We ran r2SCAN with HSE06 band edges on the Fe interstitial in zinc blende cadmium sulfide (remark: a lower state may be missing; less sure for a partly filled d or f shell) and found that its (2+/+) CTL above the VBM is 1.49 eV and its (2+/+) CTL below the CBM is 0.61 eV.